DFT results

At the rev-vdW-DF2//r2SCAN+rVV10 level, the reaction [C4H9S]* + HfCl4 → Cl* + [C4H9S]HfCl3 at a full inhibitor layer of butanethiol (bound by BuSH + OH* → C4H9S* + H2O; 2.7 per nm²) on amorphous TiO2 with 4.1 OH/nm² (1.46 nm² supercell) (remark: not checked against measurements; in the adsorbed product the ligand only bridges to the surface; one patch of a glass that a learned potential made) shows a reaction energy (from the separated reactants to the adsorbed products) of -1.17 eV.
At the optB88-vdW//r2SCAN+rVV10 level, the reaction HfCp(NMe2)3 → C11H22HfN3* + H* (by C-H scission; HfCp(NMe2)3 = (cyclopentadienyl)tris(dimethylamido)hafnium) at a full inhibitor layer of iodoethane (bound by EtI → C2H4* + I* + ½ H2; 2.7 per nm²) on W(110) (clean surface) (1.48 nm² supercell) (remark: not checked against measurements; a product has no bond to the surface, and might desorb; the inhibitors move aside, over an unknown barrier) shows a reaction energy (from the separated reactants to the adsorbed products) of -0.45 eV.
At the rev-vdW-DF2 level, the decomposition SiHN(CH3)2* → SiN(CH3)2* + H* over Si-terminated PtSi(011), indexed with b < a < c (remark: not checked against measurements) shows a reaction energy (each species adsorbed separately) of -0.17 eV.
According to ωB97M-V//r2SCAN+rVV10, the reaction [C4H7O2]* + Ru(EtCp)2 → EtCp* + [C4H7O2]Ru(EtCp) (Ru(EtCp)2 = bis(ethylcyclopentadienyl)ruthenium) at a full inhibitor layer of butanoic acid (bound by nPrCOOH + OH* → C4H7O2* + H2O; 0.7 per nm²) on methylated a-SiO2 representing SiOCH, with surface densities of 2.8 nm⁻² for Si-CH3 and 1.4 nm⁻² for OH (1.45 nm² supercell) (remark: not checked against measurements; one patch of a glass that a learned potential made; the slab may have a lower form) has a reaction energy (from the separated reactants to the separated products) of 3.01 eV.
At the HSE06-D3(BJ)//r2SCAN+rVV10 level, the reaction O-H* + MoO2Cl2 → O-MoO2Cl* + HCl at a full inhibitor layer of (dimethylamino)trimethylsilane (bound by SiMe3(NMe2) + H* → SiC3H9* + C2H7N; 3.0 per nm²), less one molecule per cell, on hydroxylated monoclinic ZrO2(-111), with 4.5 bridging OH per nm² (1.33 nm² cell) (remark: not checked against measurements) shows a reaction energy (from the separated reactants to the separated products) of -1.69 eV.
According to HSE06-D3(BJ)//r2SCAN+rVV10, the reaction C (second layer) + Si (top layer) → C (top layer) + Si (second layer) (direct exchange between the top two layers; the two bonded atoms swap places directly, with no adatom or vacancy to help) on adsorbate-free Si(001)-(2×1) (2.36 nm² surface cell) (remark: not checked against measurements; a bare dimer is flat rather than buckled in some state) has a reaction energy of -0.51 eV and a reaction energy (to the product, at the best site found) of -0.65 eV.
According to rev-vdW-DF2, the reaction SiFN(CH3)2* → N(CH3)2* + SiF* on Si-terminated hexagonal MoSi2(10-11) (remark: not checked against measurements) has a reaction energy (each species adsorbed separately) of 0.09 eV.
At the RPBE//rev-vdW-DF2 level, the reaction Rh(CH3C(O)CHC(CH2)O)(acac)2* → Rh(acac)2* + CH3C(O)CHC(CH2)O* on Rh(111) precovered with 15.9 Si per nm² (1.57 nm² cell, acac: acetylacetonate) (remark: this method puts whole depositions too far uphill) shows a reaction energy (each species adsorbed separately) of -2.04 eV.
According to r2SCAN+rVV10//rev-vdW-DF2, Al(CH3)2* + MoCl5* → Al(CH3)2Cl* + MoCl4* on Mo(111) (remark: this method puts whole depositions too far uphill) has a reaction energy (each species adsorbed separately) of -0.58 eV.
According to rev-vdW-DF2, SiCl3F* → SiCl2F* + Cl* on the Si-terminated Mo5Si3(110) surface (remark: not checked against measurements) has a reaction energy (each species adsorbed separately) of -1.52 eV.
At the r2SCAN+rVV10 level, the reaction [C4H9S]* + ZrCl4 → Cl* + [C4H9S]ZrCl3 at a full inhibitor layer of butanethiol (bound by BuSH → C4H9S* + ½ H2; 5.6 per nm²) on clean TiN(100) (1.78 nm² supercell) (remark: not checked against measurements; in the adsorbed product the ligand only bridges to the surface; other bonds change too; the reference layer relaxed to a lower form) shows a reaction energy (from the separated reactants to the adsorbed products) of 0.58 eV.
At the rev-vdW-DF2//r2SCAN+rVV10 level, the etch step (*Ge)2GeCl2 → the surface without it + GeCl2(g) (GeCl2 leaving; once the site has reacted with 1 Cl2) on Ge(100)-(2×1):Cl with one Cl on each dimer atom (1.28 nm² surface cell) (remark: r2SCAN+rVV10 missed its lab check on desorption; includes the strain of a crowded layer) shows a reaction energy (to the separated products) of 0.30 eV and a desorption energy of the gaseous product of 0.25 eV.